Computed values

Task: estimate the scalar-relativistic PBE0 result for an isolated pair of neutral Ni and Pd atoms (lowest electronic state found, relative to the separate atoms) (remark: not checked against measurements).
Answer: energy relative to the separated atoms at R = 0.3 Å 8170.0 eV, energy relative to the separated atoms at R = 0.35 Å 5487.7 eV, energy relative to the separated atoms at R = 0.4 Å 3804.1 eV, energy relative to the separated atoms at R = 0.45 Å 2727.6 eV, energy relative to the separated atoms at R = 0.5 Å 1999.5 eV and energy relative to the separated atoms at R = 0.6 Å 1043.8 eV

Q: What does scalar-relativistic MP2 give for an isolated pair of neutral N and Pt atoms (lowest electronic state found, relative to the separate atoms) (remark: not checked against measurements; lacks spin-orbit coupling, which matters here)?
A: The energy relative to the separated atoms at R = 1.4 Å is -1.472 eV and the energy relative to the separated atoms at R = 1.5 Å is -3.298 eV.

Task: estimate the scalar-relativistic r2SCAN result for an isolated pair of neutral Nb and Cs atoms (lowest electronic state found, relative to the separate atoms) (remark: not checked against measurements).
Answer: energy relative to the separated atoms at R = 2.4 Å 0.109 eV, energy relative to the separated atoms at R = 2.6 Å -0.633 eV and energy relative to the separated atoms at R = 2.8 Å -0.938 eV

Q: What does scalar-relativistic r2SCAN give for an isolated pair of neutral Al and I atoms (lowest electronic state found, relative to the separate atoms) (remark: not checked against measurements)?
A: The energy relative to the separated atoms at R = 2 Å is -1.341 eV and the energy relative to the separated atoms at R = 2.2 Å is -3.160 eV.

Task: estimate the scalar-relativistic CCSD(T) result for an isolated pair of neutral K and Br atoms (lowest electronic state found, relative to the separate atoms) (remark: not checked against measurements).
Answer: energy relative to the separated atoms at R = 0.9 Å 192.7 eV, energy relative to the separated atoms at R = 1 Å 129.6 eV, energy relative to the separated atoms at R = 1.1 Å 86.94 eV, energy relative to the separated atoms at R = 1.2 Å 58.79 eV, energy relative to the separated atoms at R = 1.3 Å 40.99 eV and energy relative to the separated atoms at R = 1.4 Å 29.65 eV

Task: estimate the scalar-relativistic PBE0 result for the isolated neutral Y–Nb diatomic system (lowest electronic state found, relative to the separate atoms) (remark: not checked against measurements).
Answer: energy relative to the separated atoms at R = 1.4 Å 30.72 eV, energy relative to the separated atoms at R = 1.5 Å 18.20 eV, energy relative to the separated atoms at R = 1.6 Å 10.11 eV, energy relative to the separated atoms at R = 1.8 Å 1.966 eV, energy relative to the separated atoms at R = 2 Å -0.786 eV and energy relative to the separated atoms at R = 2.2 Å -1.679 eV

Q: What does scalar-relativistic MP2 give for an isolated pair of neutral Al and Tl atoms (lowest electronic state found, relative to the separate atoms) (remark: not checked against measurements; lacks spin-orbit coupling, which matters here)?
A: The energy relative to the separated atoms at R = 1.6 Å is 10.82 eV, the energy relative to the separated atoms at R = 1.8 Å is 4.366 eV, the energy relative to the separated atoms at R = 2 Å is 1.265 eV, the energy relative to the separated atoms at R = 2.2 Å is -0.206 eV and the energy relative to the separated atoms at R = 2.4 Å is -0.862 eV.

Q: What does scalar-relativistic CCSD(T) give for the isolated neutral Ti–Cd diatomic system (lowest electronic state found, relative to the separate atoms) (remark: not checked against measurements)?
A: The energy relative to the separated atoms at R = 2.2 Å is 1.806 eV, the energy relative to the separated atoms at R = 2.4 Å is 0.975 eV and the energy relative to the separated atoms at R = 2.6 Å is 0.631 eV.

Task: estimate the scalar-relativistic Hartree-Fock result for the isolated neutral Mg–Ar diatomic system (lowest electronic state found, relative to the separate atoms) (remark: not checked against measurements).
Answer: energy relative to the separated atoms at R = 0.125 Å 10910.6 eV, energy relative to the separated atoms at R = 0.15 Å 7997.6 eV, energy relative to the separated atoms at R = 0.2 Å 4649.7 eV, energy relative to the separated atoms at R = 0.25 Å 2924.7 eV, energy relative to the separated atoms at R = 0.3 Å 1971.7 eV and energy relative to the separated atoms at R = 0.35 Å 1413.2 eV

Task: estimate the scalar-relativistic Hartree-Fock result for the isolated neutral Cu–Bi diatomic system (lowest electronic state found, relative to the separate atoms) (remark: not checked against measurements).
Answer: energy relative to the separated atoms at R = 0.35 Å 8428.9 eV, energy relative to the separated atoms at R = 0.4 Å 5798.2 eV, energy relative to the separated atoms at R = 0.45 Å 4109.9 eV, energy relative to the separated atoms at R = 0.5 Å 2951.6 eV, energy relative to the separated atoms at R = 0.6 Å 1557.6 eV and energy relative to the separated atoms at R = 0.7 Å 875.1 eV

Task: estimate the scalar-relativistic Hartree-Fock result for the isolated neutral Se–I diatomic system (lowest electronic state found, relative to the separate atoms) (remark: not checked against measurements).
Answer: energy relative to the separated atoms at R = 0.7 Å 899.8 eV, energy relative to the separated atoms at R = 0.8 Å 549.7 eV, energy relative to the separated atoms at R = 0.9 Å 341.2 eV, energy relative to the separated atoms at R = 1 Å 219.8 eV, energy relative to the separated atoms at R = 1.1 Å 146.3 eV and energy relative to the separated atoms at R = 1.2 Å 99.44 eV

Q: What does scalar-relativistic r2SCAN give for the isolated neutral Ar–Ge diatomic system (lowest electronic state found, relative to the separate atoms) (remark: not checked against measurements)?
A: The energy relative to the separated atoms at R = 0.2 Å is 10732.1 eV, the energy relative to the separated atoms at R = 0.25 Å is 6582.9 eV, the energy relative to the separated atoms at R = 0.3 Å is 4251.2 eV, the energy relative to the separated atoms at R = 0.35 Å is 2892.2 eV, the energy relative to the separated atoms at R = 0.4 Å is 2062.3 eV and the energy relative to the separated atoms at R = 0.45 Å is 1520.8 eV.

Task: estimate the scalar-relativistic Hartree-Fock result for the isolated neutral Ba–Hg diatomic system (lowest electronic state found, relative to the separate atoms) (remark: not checked against measurements).
Answer: energy relative to the separated atoms at R = 0.9 Å 595.9 eV, energy relative to the separated atoms at R = 1 Å 377.8 eV, energy relative to the separated atoms at R = 1.1 Å 242.5 eV, energy relative to the separated atoms at R = 1.2 Å 158.7 eV, energy relative to the separated atoms at R = 1.3 Å 106.1 eV and energy relative to the separated atoms at R = 1.4 Å 72.28 eV

Task: estimate the scalar-relativistic CCSD(T) result for the isolated neutral H–Ir diatomic system (lowest electronic state found, relative to the separate atoms) (remark: not checked against measurements).
Answer: energy relative to the separated atoms at R = 0.3 Å 512.4 eV, energy relative to the separated atoms at R = 0.35 Å 352.6 eV and energy relative to the separated atoms at R = 0.4 Å 249.7 eV

Q: What does scalar-relativistic ωB97M-V give for the isolated neutral H–Xe diatomic system (lowest electronic state found, relative to the separate atoms) (remark: not checked against measurements)?
A: The energy relative to the separated atoms at R = 0.05 Å is 10035.9 eV, the energy relative to the separated atoms at R = 0.07 Å is 6263.3 eV, the energy relative to the separated atoms at R = 0.1 Å is 3635.5 eV, the energy relative to the separated atoms at R = 0.125 Å is 2520.1 eV, the energy relative to the separated atoms at R = 0.15 Å is 1847.3 eV and the energy relative to the separated atoms at R = 0.2 Å is 1109.9 eV.

Task: estimate the scalar-relativistic ωB97M-V result for the isolated neutral Ca–Sc diatomic system (lowest electronic state found, relative to the separate atoms) (remark: not checked against measurements).
Answer: energy relative to the separated atoms at R = 1.8 Å 5.143 eV, energy relative to the separated atoms at R = 2 Å 3.043 eV, energy relative to the separated atoms at R = 2.2 Å 2.066 eV, energy relative to the separated atoms at R = 2.4 Å 1.274 eV, energy relative to the separated atoms at R = 2.6 Å 0.800 eV and energy relative to the separated atoms at R = 2.8 Å 0.555 eV